Simulation summary

Task: estimate the PBEsol (partly with r2SCAN force constants) + T-matrix and Boltzmann transport result for Cr_C in 4H-silicon carbide (4H polytype, quasi-cubic (k) C site, charge +1, 3 unpaired electrons, Cr relaxed off the site, like an interstitial beside a vacancy, no free-carrier scattering, averaged over directions) (remark: the same calculation in r2SCAN missed its lab check on dopants that give free carriers; the defect's scattering is probably a little low; leaves out scattering by the defect's spin or reorientation; from a small supercell, whose images affect the defect strongly).
Answer: κph (T = 300 K, n_def = 1 × 10¹⁷ cm⁻³) 422 W/(m·K), κL at 300 K with 1 × 10¹⁸ defects/cm³ 398 W/(m·K), lattice thermal conductivity κl (300 K, 1e19 defects/cm³) 292 W/(m·K) and lattice contribution to the thermal conductivity at 300 K with 1 × 10²⁰ defects per cm³ 133 W/(m·K)